[r2SCAN+rVV10//rev-vdW-DF2] Al(C2H5)3 adsorbed on Al-terminated θ-CuAl2(001) precovered with 3.3 (Cp) per nm², 1.83 nm² cell (remark: the same calculation in rev-vdW-DF2 missed its lab check on clean surfaces; the clean surface's cell may differ in width; it binds differently on the clean surface): adsorption energy penalty vs. the clean surface (positive = weaker binding) = 0.25 eV
[optB88-vdW//rev-vdW-DF2] SiH₃ on (CH₃)₃CN/Mo(321) at a precoverage of 3.0 (CH₃)₃CN/nm², 1.67 nm² cell (remark: the same calculation in rev-vdW-DF2 missed its lab check on clean surfaces; the layer has a lower arrangement that the search missed; the search may have missed a lower arrangement of the layer; the clean surface's cell may differ in width): adsorption energy penalty vs. the clean surface (positive = weaker binding) = -0.15 eV
[RPBE//rev-vdW-DF2] Ru(CH3)Cp(CO)2 adsorbed on Ru(0001) precovered with 10.1 O per nm², 1.59 nm² cell (remark: the same calculation in rev-vdW-DF2 missed its lab check on clean surfaces; it may split as it lands): adsorption energy penalty vs. the clean surface (positive = weaker binding) = 1.88 eV
[r2SCAN+rVV10//rev-vdW-DF2] SiH3SiH2SiH2 adsorbed on Si-terminated TaSi2(10-12) precovered with 7.9 CH3 per nm², 1.53 nm² cell (remark: the same calculation in rev-vdW-DF2 missed its lab check on clean surfaces; the surface itself rearranges; the layer rearranges into a higher form than its reference, and a lower one may exist; an adsorbed state may be short-lived; the layer has a lower arrangement that the search missed): adsorption energy penalty vs. the clean surface (positive = weaker binding) = 1.76 eV
[optB88-vdW//rev-vdW-DF2] HI on CO/Rh(111) at a precoverage of 9.9 CO/nm², 1.01 nm² cell (remark: the same calculation in rev-vdW-DF2 missed its lab check on clean surfaces; the layer rearranges into a higher form than its reference, and a lower one may exist; an adsorbed state may be short-lived): adsorption energy penalty vs. the clean surface (positive = weaker binding) = 0.33 eV
[r2SCAN+rVV10//rev-vdW-DF2] Co(CH2CHCH2)(CO)3 adsorbed on Si-terminated CoSi2(111) precovered with 5.4 CH3 per nm², 1.49 nm² cell (remark: the same calculation in rev-vdW-DF2 missed its lab check on clean surfaces; the surface itself rearranges; it binds differently on the clean surface): adsorption energy penalty vs. the clean surface (positive = weaker binding) = -1.21 eV
[rev-vdW-DF2] Al(CH₃)₂Cl on NiAl(110) (Al/Ni termination) precovered by N,N′-diisopropylacetamidinate at 1.2 per nm², 1.64 nm² cell, iPr-amd: N,N'-diisopropylacetamidinate (remark: this method missed its lab check on clean surfaces; the clean surface's cell may differ in width): adsorption energy penalty vs. the clean surface (positive = weaker binding) = 0.24 eV
[rev-vdW-DF2] SiH3SiH2SiH2 adsorbed on Co/Si-terminated CoSi(100) precovered with 1.9 (EtCp) per nm², 1.56 nm² cell (remark: this method missed its lab check on clean surfaces; an adsorbate has partly split; an adsorbed state may be short-lived; the clean surface was searched harder than the layer; the clean surface's cell may differ in width): adsorption energy penalty vs. the clean surface (positive = weaker binding) = 0.31 eV